Simulation summary

Within a collision-limit estimate on PBE0-D3(BJ), the gas-phase reaction BCl2(OEt) → BCl2 + OEt (remark: not checked against measurements) is found to have a log10 of an upper bound on the high-pressure rate constant in s⁻¹ at 200 °C of -40.1, a log10 of an upper bound on the high-pressure rate constant in s⁻¹ at 300 °C of -29.6 and a log10 of an upper bound on the high-pressure rate constant in s⁻¹ at 400 °C of -22.3. The band of the bend of OH bonded to Si (mixed with the Si-O stretch of OH bonded to Si; motion of the slab's own bonds; the lower in wavenumber of 2 such; one mode per cell) at the reacting site before the step O-H* + SiMe3Cl → O-SiMe2Cl* + CH4 on amorphous SiO2 with 4.1 OH/nm² (A_cell = 1.5 nm²) was studied in PBEsol (remark: not checked against measurements; one small patch, and a learned potential made the glass; less sure, as it couples to atoms that were held; rough, from few k-points), where its IIR per cell (in-plane, x + y) equals 380 km/mol. a Ruddlesden-Popper Sr3Ti2O7 supercell (2 f.u.) in which Ba replaces 4 of the Sr atoms (lowest arrangement found, stress-free, space group Fmm2, the ideal Ruddlesden-Popper cell's axes a ≤ b, single domain at 0 K and fixed strain) was studied in r²SCAN+rVV10 with PBEsol's Born charges and ε∞ (remark: this method missed its lab check; functionals disagree on whether it's polar; seems to include a switch that may be irreversible; the cell is polar, so this may be a frozen ferroelectric's response), where its effective dielectric constant along the b axis over a ±1 MV/cm field range equals 198, its electric-field-induced polarisation at 1 MV/cm along the stiffer of +b and −b equals 7.47 μC/cm2, its b-axis energy storage density (ESD) at 1 MV/cm in the stiffer sense equals 3.13 J/cm³, its field-induced polarization at 1 MV/cm along b in the softer sense equals 27.49 μC/cm2 and its dielectric energy density at 1 MV/cm applied in the more easily polarised sense of the b axis equals 3.04 J/cm³. An O atom (bonded to 1 In and 2 Ga; 3.46 Å from the defect) at an O vacancy holding one H (charge +1; as H on metal; the missing O was bonded to 2 In and 1 Zn; nearest metals In at 2.1 Å, In at 2.1 Å, Zn at 2.7 Å, Zn at 3.6 Å and Zn at 3.6 Å) in InGaZnO4 in a low-density amorphous state at 5.53 g/cm³ was studied in LAK on r²SCAN geometries (remark: such values missed their lab check; a learned potential made the glass), where its ¹⁷O quadrupole coupling C_Q (eQV_zz/h) equals 5.12 MHz. 4H-SmScO3 (fully optimized at 0 GPa) was studied in PBEsol (remark: not checked against measurements; the 4H hexagonal cell's phonons weren't tested), where its E − E_perovskite equals 555.8 meV per formula unit. An O atom (bonded to 1 Ga and 3 Zn at 1.94 to 2.11 Å) in gallium zinc oxide (amorphous, 1 Ga per 2 Zn) (defect-free quenched configuration #2) was studied in r2SCAN (remark: such values missed their lab check; a learned potential made the glass), where its ¹⁷O quadrupole coupling C_Q (eQV_zz/h) equals 2.76 MHz and its quadrupolar asymmetry equals 0.64. An In atom (bonded to 5 O; 3.77 Å from the defect) at interstitial H (charge +1; as a hydroxyl; nearest metals Zn at 2.4 Å, In at 2.7 Å, In at 2.7 Å, Zn at 2.8 Å and In at 2.9 Å) in indium zinc oxide (amorphous, 2 In per 1 Zn) was studied in LAK on r²SCAN geometries (remark: such values missed their lab check, which had only other elements; a learned potential made the glass; includes a lasting rearrangement of the glass), where its ¹¹⁵In NQCC (C_Q) equals 230 MHz. The reaction Si2Cl6(g) → Si2Cl5* + Cl* (dissociative adsorption; the two halves go to the two atoms of one dimer) at whichever two nearby dimer atoms give the lowest path (bare Si and bare Si) on clean Si(001)-2×1 (2.36 nm² cell) was studied in r²SCAN+rVV10, where its transition-state interatomic distance of the Si–Si bond made in the reaction equals 3.24 angstrom, its transition-state interatomic distance of the Cl–Si bond made in the reaction equals 2.44 angstrom, its d(Si–Cl) at the TS (bond cleaved) equals 2.15 angstrom and its lower bound on the imaginary frequency of the transition state equals 94 cm-1.